First-principles data

NbTl$_3$O$_4$ (#44) was studied in r²SCAN+rVV10, where its mass density equals 7.81 g/cm^3, its ΔE vs. competing phases equals 9 meV per atom and its cohesive energy E$_c$ equals 4.87 eV/atom.
IrKCl$_2$F$_4$ (#132) was studied in r2SCAN, where its transport spin polarization for the optimal current direction equals 0.0 %, its maximum altermagnetic spin splitting equals 0.00 eV, its average AM spin splitting equals 0.000 eV and its energy by which the lowest altermagnetic ordering is favored over its best non-AM competitor equals -15.9 meV per magnetic atom.
vanadium(III) iodide (#70) was studied in r²SCAN+rVV10, where its mass density equals 5.14 g/cm^3 and its cohesive energy E$_c$ equals 3.03 eV/atom. As measured, VI3 (rhombohedral, R-3) has a density of 5.21 g/cm³.
RbPd3S2 (C2/m) was studied in r²SCAN+rVV10, where its mass density equals 6.55 g/cm^3, its cohesive energy E$_c$ equals 3.93 eV/atom and its N(E$_F$) equals 0.631 per eV per atom.
Within HSE06, GaTlO$_2$ (#122) is found to have a computed minimum vertical gap between the valence and conduction bands of 3.49 eV, a mass density of 7.84 g/cm^3 and a ΔE vs. competing phases of 26 meV per atom.
Within r2SCAN, AuBa$_2$Cl$_2$F$_3$ (#67) is found to have a magnetic moment per atom of 0.00 μB/atom.
Within r²SCAN+U+rVV10 fit to orders, manganous chloride (#58) (transition: Néel) is found to have a mean-field T_N from exchange constants fitted to magnetic orderings of 137 K, a Curie-Weiss temperature from energy mapping of -127 K, a magnon band width W$_{mag}$ (fit to spin configurations) of 16 meV and a spin-wave speed c from a spin model fitted to the energies of magnetic orderings of 6.0 km/s. Experimentally, MnCl2 (trigonal, R-3m) has a Curie-Weiss temperature of -3.3 K.
V$_4$TaN$_5$ (#187) was studied in r2SCAN, where its E$_{form}$ equals -1.30 eV/atom.
La$_4$GeTeS$_2$Br$_2$ (#160) was studied in HSE06, where its computed minimum vertical gap between the valence and conduction bands equals 0.99 eV.
WBiLuO$_6$ (#2) was studied in HSE06, where its computed minimum vertical gap between the valence and conduction bands equals 3.83 eV, its mass density equals 9.21 g/cm^3 and its ΔE vs. competing phases equals 28 meV per atom.
Within HSE06, MnBO$_3$ (#148) is found to have a magnetic moment per atom of 0.20 μB/atom.
SnHgTl$_2$S$_4$ (#121) was studied in r2SCAN, where its E$_{form}$ equals -0.43 eV/atom.
USbAs (P4/nmm) was studied in r²SCAN+rVV10, where its highest magnetic moment on any atom equals 1.99 μ_B, its J$_s$ equals 0.00 T and its absolute DOS spin polarization at E$_F$ equals 0.0 %.
Within r2SCAN, Rh$_2$Na$_5$K$_4$O$_9$ (#2) is found to have a highest magnetic moment on any atom of 1.48 μ_B, a J$_s$ of 0.00 T and a ferromagnetic stabilization energy relative to the lowest competing magnetic order of -5 meV per magnetic atom.
Within PBE0, Ba4Mg3(CO3)6(C2O4) (P-1) is found to have a computed bandgap energy of 5.58 eV.
Cd$_3$Ca$_2$Sr$_4$ (#140) was studied in r2SCAN, where its mass density equals 3.64 g/cm^3, its ΔE vs. competing phases equals 23 meV per atom, its cohesive energy E$_c$ equals 1.84 eV/atom and its N(E$_F$) equals 0.78 per eV per atom.
Within PBE, caesium silver bismuth bromide double perovskite is found to have a magnetic moment per atom of 0.00 μB/atom.
Within r2SCAN, cubic palladium diselenide is found to have a mass density of 7.24 g/cm^3, a ΔE vs. competing phases of 43 meV per atom, a cohesive energy E$_c$ of 3.33 eV/atom and a N(E$_F$) of 0.60 per eV per atom. In the lab, PdSe2 (distorted pyrite-type orthorhombic, Pbca) shows a density of 6.77 g/cm³.
BiAgCs$_2$F$_6$ (#225) was studied in HSE06, where its volume equals 21.2 Å3/atom.
Li$_2$NaSb (#225) was studied in PBE, where its magnetic moment per atom equals 0.00 μB/atom.
Within r²SCAN+rVV10, MnRa$_2$O$_4$ (#42) is found to have a highest magnetic moment on any atom of 2.41 μ_B, a J$_s$ of 0.00 T and a ferromagnetic stabilization energy relative to the lowest competing magnetic order of -10 meV per magnetic atom.
CdPb$_2$F$_6$ (#189) was studied in optB86b-vdW, where its volume equals 14.2 Å3/atom.
Within r2SCAN, Ir$_4$Fe$_2$Sc$_2$B (#123) (remark: the magnetic order is undecided) is found to have a highest magnetic moment on any atom of 3.08 μ_B, a J$_s$ of 0.00 T, an absolute DOS spin polarization at E$_F$ of 0.0 % and a ferromagnetic stabilization energy relative to the lowest competing magnetic order of -1 meV per magnetic atom.
Within r2SCAN, Ti$_9$N (#164) is found to have a highest magnetic moment on any atom of 0.09 μ_B, a J$_s$ of 0.02 T, an absolute DOS spin polarization at E$_F$ of 6 % and a ferromagnetic stabilization energy relative to the lowest competing magnetic order of 3.5 meV per magnetic atom.